LAK on r2SCAN geometries predicts that the P6₃mc phase of ZnO with 1.39% of its zinc atoms replaced by scandium (5.9×10²⁰ cm⁻³) (periodic neutral impurities, r2SCAN lattice of the undoped host, spin-orbit coupling neglected) (remark: the same calculation in HSE06 missed its lab check) has a Fermi level above the valence band edge of 2.317 eV, a rise of the absorption edge of 0.942 eV, an optical effective mass of the electrons of 0.402 m_e and a unscreened plasma energy of 1.42 eV.
r²SCAN gives the P6₃mc phase of ZnO with 1.39% of its zinc atoms replaced by lutetium (5.9×10²⁰ cm⁻³) (periodic neutral impurities, r2SCAN lattice of the undoped host, spin-orbit coupling neglected) (remark: the same calculation in HSE06 missed its lab check) a Fermi level above the valence band edge of 2.108 eV, a rise of the absorption edge of 0.963 eV, an optical effective mass of the electrons of 0.397 m_e and a unscreened plasma energy of 1.43 eV.
r²SCAN gives GaN (P63mc) at a doping level of 1.2×10²¹ cm⁻³ (2.78% substitution of Ga by Ti) (q = 0 dopants in a periodic supercell, undoped-host r2SCAN lattice parameters, site symmetry Cs, scalar-relativistic) (remark: the same calculation in HSE06 missed its lab check; another form is close in energy, and other methods may prefer it; dopant states pin the Fermi level, so the carrier count is an estimate) a Fermi level above the valence band edge of 2.950 eV and a rise of the absorption edge of 0.680 eV.
LAK on r2SCAN geometries predicts that Ge_Ga-substituted α-Ga2O3 (R-3c) at an Ge fraction of 1.56% on the Ga site, 6.5×10²⁰ cm⁻³ (periodic neutral impurities, r2SCAN lattice of the undoped host, spin-orbit coupling neglected) (remark: the same calculation in HSE06 missed its lab check) has a Fermi level above the valence band edge of 4.640 eV, an optical effective mass of the electrons of 0.377 m_e and a unscreened plasma energy of 1.54 eV.
TASK on r2SCAN geometries gives MgZnO2 (Pmc21) with Nb on 6.25% of the Mg sites (1.3×10²¹ cm⁻³) (ordered alloy, periodic array of neutral dopants, at the undoped r2SCAN lattice, no spin-orbit coupling) (remark: the same calculation in HSE06 missed its lab check) a Fermi level above the valence band edge of 4.681 eV, a rise of the absorption edge of 0.908 eV, an optical effective mass of the electrons of 0.528 m_e and a unscreened plasma energy of 1.86 eV.
HSE06 on r2SCAN geometries gives Zn2SnO4 (P4122) with 6.25% of the Zn sites occupied by Ga (1.5×10²¹ cm⁻³) (ordered array of neutral impurities, 6 nearest-neighbor O, pure host's r2SCAN lattice, local symmetry 2, spin-orbit coupling neglected) (remark: this method missed its lab check; another form is close in energy, and other methods may prefer it) a Fermi level above the valence band edge of 4.476 eV, a rise of the absorption edge of 1.248 eV, an optical effective mass of the electrons of 0.442 m_e and a unscreened plasma energy of 2.19 eV.
TASK on r2SCAN geometries gives ZnSe (F-43m) with a substitutional chlorine concentration of 1.4×10²¹ cm⁻³ (6.25% of the selenium sublattice) (periodic neutral impurities, r2SCAN lattice of the undoped host, spin-orbit coupling neglected) (remark: the same calculation in HSE06 missed its lab check; the sampled k-points may miss some valleys) a Fermi level above the valence band edge of 3.951 eV, a rise of the absorption edge of 1.276 eV, an optical effective mass of the electrons of 0.441 m_e and a unscreened plasma energy of 2.07 eV.
TASK on r2SCAN geometries predicts that cubic SrTiO3 (Pm-3m) with Nb on 6.25% of the Ti sites (1.0×10²¹ cm⁻³) (periodic array of neutral dopants, at the undoped r2SCAN lattice, no spin-orbit coupling) (remark: the same calculation in HSE06 missed its lab check; forms that distort the whole host were lower) has a Fermi level above the valence band edge of 2.960 eV, an optical effective mass of the electrons of 0.738 m_e and a unscreened plasma energy of 1.40 eV.
LAK on r2SCAN geometries predicts that GaAlAs2 (space group P-4m2) in which S replaces 1.56% of the As atoms (3.4×10²⁰ cm⁻³) (atomically ordered alloy, neutral dopants on a regular lattice, r2SCAN cell of the dopant-free crystal, SOC off) (remark: the same calculation in HSE06 missed its lab check; the sampled k-points may miss some valleys) has a Fermi level above the valence band edge of 2.083 eV, a rise of the absorption edge of 0.141 eV, an optical effective mass of the electrons of 0.315 m_e and a unscreened plasma energy of 1.22 eV.
r²SCAN gives InSb (F-43m) with Te on 3.12% of the Sb sites (4.5×10²⁰ cm⁻³) (periodic array of neutral dopants, at the undoped r2SCAN+rVV10 lattice, no spin-orbit coupling) (remark: the same calculation in HSE06 missed its lab check; the sampled k-points may miss some valleys) a Fermi level above the valence band edge of 1.048 eV, a rise of the absorption edge of 1.015 eV, an optical effective mass of the electrons of 0.184 m_e and a unscreened plasma energy of 1.84 eV.
LAK on r2SCAN geometries predicts that Nb:MgZnO2 (Pmc2₁) at [Nb] = 6.6×10²⁰ cm⁻³, i.e. 3.12% of the Zn sites (atomically ordered alloy, neutral dopants on a regular lattice, r2SCAN cell of the dopant-free crystal, SOC off) (remark: the same calculation in HSE06 missed its lab check) has a Fermi level above the valence band edge of 3.582 eV, a rise of the absorption edge of 0.732 eV, an optical effective mass of the electrons of 0.450 m_e and a unscreened plasma energy of 1.42 eV.
LAK on r2SCAN geometries gives R3m-structured InGaZnO4 with 4.9×10²⁰ Ti atoms per cubic centimeter in place of 4% of its In atoms (Ga and Zn on separate crystal planes, periodically arranged neutral dopants, cell fixed to the undoped r2SCAN one, spin-orbit interaction omitted) (remark: the same calculation in HSE06 missed its lab check) a Fermi level above the valence band edge of 2.693 eV and a rise of the absorption edge of 0.717 eV.
r²SCAN predicts that Te-doped InSb (F-43m, 2.3×10²⁰ cm⁻³, 1.56% of Sb sites substituted) (neutral dopants in a periodic supercell, lattice constants fixed at the undoped r2SCAN+rVV10 values, without SOC) (remark: the same calculation in HSE06 missed its lab check; the sampled k-points may miss some valleys) has a Fermi level above the valence band edge of 0.943 eV, a rise of the absorption edge of 0.883 eV, an optical effective mass of the electrons of 0.164 m_e and a unscreened plasma energy of 1.38 eV.
r²SCAN predicts that cubic SrTiO3 (Pm-3m) with La on 3.7% of the Sr sites (6.2×10²⁰ cm⁻³) (periodic array of neutral dopants, at the undoped r2SCAN lattice, no spin-orbit coupling) (remark: the same calculation in HSE06 missed its lab check; forms that distort the whole host were lower) has a Fermi level above the valence band edge of 2.461 eV, an optical effective mass of the electrons of 0.726 m_e and a unscreened plasma energy of 1.09 eV.
r²SCAN gives S-doped InSb (F-43m, 9.0×10²⁰ cm⁻³, 6.25% of Sb sites substituted) (neutral dopants in a periodic supercell, lattice constants fixed at the undoped r2SCAN+rVV10 values, without SOC) (remark: the same calculation in HSE06 missed its lab check; the Fermi level is uncertain; the doped cell's gap is inverted; the sampled k-points may miss some valleys) a Fermi level above the valence band edge of 1.051 eV and a rise of the absorption edge of 1.019 eV.
r²SCAN predicts that β-Ga2O3 (C2/m) with Nb on 1.67% of the Ga sites (6.3×10²⁰ cm⁻³) (periodic array of neutral dopants, site beside 6 O, at the undoped r2SCAN lattice, site symmetry m, no spin-orbit coupling) (remark: the same calculation in HSE06 missed its lab check; the band is ill-defined, so it's taken as rigid; dopant states pin the Fermi level, so the carrier count is an estimate) has a Fermi level above the valence band edge of 3.782 eV and a rise of the absorption edge of 0.823 eV.
TASK on r2SCAN geometries gives orthorhombic Pmc2₁ MgZnO2 with Sb at 1.3×10²¹ cm⁻³ on 6.25% of Mg sites (chemically ordered alloy, supercell of neutral dopants, lattice constants from undoped r2SCAN, m dopant site, SOC not included) (remark: the same calculation in HSE06 missed its lab check; another form is close in energy, and other methods may prefer it; the Fermi level is uncertain) a Fermi level above the valence band edge of 4.533 eV and a rise of the absorption edge of 0.766 eV.